| crystal | space group | theory | electron density of states mass [m_e] | effective density of conduction states at 300 K [per cm³] | distance to the next conduction band of its spin [eV] | hole mass [m_e] | hole density of states mass [m_e] | effective density of valence states at 300 K [per cm³] |
|---|---|---|---|---|---|---|---|---|
| SrCu2F11 (strontium copper fluoride) | I4/mcm, tetragonal | r²SCAN | 11 | 8.8e+20 | 0.38 | 4.9 | 16 | 1.7e+21 |